- (100)-oriented CaIn surface (space group Pm-3m), outermost layer a half layer of Ca, subsurface In: r2SCAN surface energy 1.0 J/m²
- (001)-oriented ScO surface (space group Pmmn), outermost layer O, subsurface Sc: r2SCAN surface energy 1.6 J/m²
- (103)-oriented Ruddlesden-Popper Sr3Fe2O7 surface, outermost layer O, subsurface a half layer of Sr and FeO: r2SCAN surface energy 1.4 J/m²
- HfV2Ga4 (space group I4/mmm), (101) surface, ending in 2 Ga over V: r2SCAN surface energy 1.5 J/m²
- SrCa6Ag2 (space group C2/m), (010) surface, ending in Ca (out of SrCa6Ag2) over SrCa5Ag2 (out of SrCa6Ag2) and SrCa6Ag2: r2SCAN surface energy 0.7 J/m²
- Ti3C2N (space group Immm), (010) surface, ending in Ti3C2N over Ti3C2N: r2SCAN surface energy 1.6 J/m²
- AlN (space group P42/mnm), (110) surface, ending in half a plane of Al2N2 over AlN: r2SCAN surface energy 2.5 J/m²
- Ni2Te (space group P-3m1), (0001) surface, ending in Te over Ni: r²SCAN+rVV10 surface energy 0.2 J/m²
- Sc6Al2O (space group Fm-3m), (110) surface, ending in half a plane of Sc over Sc2Al2O: r2SCAN surface energy 1.6 J/m²
- MgTiN2 (space group R-3m), (10-14) surface, ending in MgTiN2 over MgTiN2: r2SCAN surface energy 1.2 J/m²
- (110)-oriented half-Heusler TiIrSb surface (space group F-43m), outermost layer TiIrSb, subsurface TiIrSb: r2SCAN surface energy 1.8 J/m²
- MnTa4S8 (space group P63/mmc), (10-10) surface, ending in Ta over 2 S: r2SCAN surface energy 1.2 J/m²
- GeAsTe2 (space group Pmmm), (111) surface, ending in half a plane of AsTe over GeTe: r²SCAN+rVV10 surface energy 0.2 J/m²
- (10-12)-oriented CaZn2P2 surface (space group P-3m1), outermost layer P, subsurface Zn: r2SCAN surface energy 0.8 J/m²
- (101)-oriented Co2Pt3 surface (space group I4/mmm), outermost layer Co, subsurface Pt: r2SCAN surface energy 2.1 J/m²
- (0001)-oriented D019 Co3Pt surface (space group P6_3/mmc), outermost layer Co3Pt, subsurface Co3Pt: r2SCAN surface energy 2.1 J/m²
- LuCuSi (space group P63/mmc), (10-10) surface, ending in half a plane of Lu over CuSi: r2SCAN surface energy 2.1 J/m²
- (100)-oriented BiInS3 surface (space group P2_1/m), outermost layer S, subsurface InS: r²SCAN+rVV10 surface energy 0.4 J/m²
- (101)-oriented SrNi2Sb2 surface (space group I4/mmm), outermost layer Sb, subsurface Ni: r2SCAN surface energy 0.8 J/m²
- Ba6Si2O (space group P21/c), (010) surface, ending in Ba over Ba and Si: r2SCAN surface energy 0.3 J/m²
- (110)-oriented Ta2Pt3S8 surface (space group Pbam), outermost layer Pt, subsurface S, S and Ta: r2SCAN surface energy 0.2 J/m²
- (101)-oriented Ruddlesden–Popper NaPrTiO4 surface, outermost layer O, subsurface Pr: r2SCAN surface energy 1.0 J/m²
- (100)-oriented Fe3S surface (space group I-4), outermost layer Fe, subsurface S and Fe: r2SCAN surface energy 0.9 J/m²
- C13H13AgN4O3S (space group P-1), (-111) surface, ending in half a plane of H over CH: r²SCAN+rVV10 surface energy 0.2 J/m²
- (10-10)-oriented LaRu3Si2 surface (space group P6/mmm), outermost layer a half layer of LaRu, subsurface Si: r2SCAN surface energy 2.1 J/m²
- (11-20)-oriented CsAuF6 surface (space group R-3), outermost layer F, subsurface F and F: r2SCAN surface energy 0.1 J/m²
- K(H2SO4)(HSO4) (space group P21/c), (001) surface, ending in H over O (out of KO2), half a plane of S2O2, 2 O, H, O, H, O, O, S, KO (out of KO2) and H: r2SCAN surface energy 0.1 J/m²
- CuI (space group P-3m1), (10-10) surface, ending in CuI over CuI: r²SCAN+rVV10 surface energy 0.2 J/m²
- (0001)-oriented ordered Ga1.5Al0.5O3 surface (space group R-3), outermost layer Ga, subsurface 3 O and Al: r2SCAN surface energy 1.1 J/m²
- (010)-oriented Bi2InCrO6 surface (space group P2_1/c), outermost layer O, subsurface O and BiO: r²SCAN+U surface energy 1.0 J/m²
- (101)-oriented NbNiP2 surface (space group Pnma), outermost layer NiP, subsurface Ni: r2SCAN surface energy 1.8 J/m²
- Ca6Ag16N (space group Im-3m), (211) surface, ending in half a plane of Ca2Ag2 over 2 Ag: r2SCAN surface energy 0.9 J/m²